- PdIn2 in R-3m, at the lattice parameters of AgIn2: HSE06 DOS within ~0.2 eV of EF 0.348 states/eV per atom, average electron speed at the Fermi level 10.24 10⁵ m/s